Simulation summary

| Crystal | Space group | System | Method | Remark | Equilibrium activation energy Q for diffusion via Sc vacancies in the Sc-rich limit, measured from its lowest-energy site [eV] | Sc-rich equilibrium activation enthalpy of diffusion via V_Al, with its most stable site as the zero of energy [eV] | Al-rich equilibrium activation enthalpy of diffusion via V_Sc, with its most stable site as the zero of energy [eV] | Equilibrium activation energy Q for diffusion via Al vacancies in the Al-rich limit, measured from its lowest-energy site [eV] |
|---|---|---|---|---|---|---|---|---|
| ScAl | No. 221 | vanadium impurity atoms dissolved, chemical potentials bounded by the elemental phases or spontaneous vacancy formation, competing compounds not considered | RPBE on r2SCAN geometries | the same calculation in r2SCAN missed its lab check; this route is in doubt | 3.76 | 2.98 | 1.34 | 4.02 |